Compound & Case & Functional & Remark & Smallest-magnitude ¹¹⁹Sn A-tensor principal component [MHz] & Intermediate-magnitude principal value of the ¹¹⁹Sn hyperfine tensor [MHz] & Largest-magnitude ¹¹⁹Sn A-tensor principal component [MHz] \\
\hline
rutile tin(IV) oxide & indium substitutional on tin, charge 0, spin 1/2, about Cs symmetry, nucleus: Sn with 6 O at 1.99 to 2.15 Å, 2.15 Å from the atom with the most spin & HSE06 hybrid DFT & the isotropic part lacks core polarization & 108 & 112 & 124 \\
zircon-type hafnium(IV) silicate & tin substitutional on hafnium, charge -1, spin 1/2, about D2d symmetry, nucleus: Sn with 8 O at 2.20 to 2.40 Å, part of the defect and with the most spin & HSE06 hybrid DFT & this charge is never the stable one; the isotropic part lacks core polarization & -32784 & -32784 & -32805 \\